DFT results

At the DFT-PBEsol level, Cd3MgSTe3 (space group Pm) shows a conduction-band effective mass of 0.09 m_0.
According to hybrid DFT (HSE06), AlAu2Y2 (space group Cmmm) (remark: without LO-TO splitting) has a top zone-centre optical mode of 278 cm-1.
According to DFT-PBEsol, V4NbC4 (space group I4/m) has a lowest zone-center optical phonon frequency (negative if imaginary) of 151.7 cm-1.
According to hybrid DFT (HSE06), CuGaGe (space group F-43m) has a computed energy band gap of 0.00 eV.
At the HSE06+BSE level, AlGaO8Ta2 (space group Cm) shows a binding energy E_b of the lowest-energy direct exciton of 1.350 eV, a lowest bright exciton energy of 4.973 eV and a n(589 nm) with excitonic effects of 1.981.
In experiments on ZrSiO4 (α, I41/amd), the formation enthalpy is -2031.2 kJ/mol (298 K). According to DFT-PBEsol, ZrSiO4 (space group P63mc) has a formation energy per atom of -3.03 eV/atom.
According to rVV10, Hf2S3TaTe3 (space group P3m1) has an electronic density of states near the Fermi level (within about 0.2 eV) of 0.507 states/eV per atom, a Voigt–Reuss–Hill shear modulus of 21.15 GPa, an E_VRH of 52.71 GPa, a C11 of 93.57 GPa, a C12 of 21.26 GPa and a C13 of 13.80 GPa.
At the hybrid DFT (HSE06) level, Ga2OsTi (space group F-43m) shows a computed energy band gap of 0.00 eV.